Computed values

CH3CH2CH3 adsorbed on Mo(111) by detailed balance with unit sticking on rev-vdW-DF2 (remark: this method missed its lab check on binding energies) → log10 of the desorption rate constant in s⁻¹ (200 °C) 11.5, log10 of the desorption rate constant in s⁻¹ (300 °C) 12.1, log10 of the desorption rate constant in s⁻¹ (400 °C) 12.5